formula, symmetry, functional, volume [Å³ per atom]
Pt4HfYGe2, P-6m2, r²SCAN, 17.8
PtPd2Ta, P4/mmm, MS-B86bl, 15.2